Computed values

Crystal; Space group; Case; Method; Remark; Result
tetragonal O1 Sb1 Y1 Zn1; #129; -; MACE-MPA-0 (machine-learned potential); -; bulk modulus 77 GPa
orthorhombic ordered ScSBr0.5I0.5; #25; 2D slab, number of layers: 1; HSE06+D3; doubtful; electron affinity 3.93 eV